{"compound": "AlTi5", "space_group": "#65", "method": "vdW-DF2", "cell volume per atom [Å³/atom]": 17.5}
{"compound": "InGa3AlSb5", "space_group": "Cm", "system": "(010) surface, 8.8 Å film", "method": "r2SCAN+D3(BJ)", "ionization potential [eV]": 4.84}
{"compound": "Be2MgS3(010) surface", "space_group": "#9", "system": "thickness t = 16.4 Å", "method": "HSE06", "calculated E_gap [eV]": 4.22}
{"compound": "scheelite-type lutetium orthovanadate", "system": "platinum-on-vanadium substitution, 1-in-4 replacement", "method": "r2SCAN-L", "total magnetic moment per cell [Bohr magnetons]": 1, "maximum local spin moment [Bohr magnetons]": 0.343}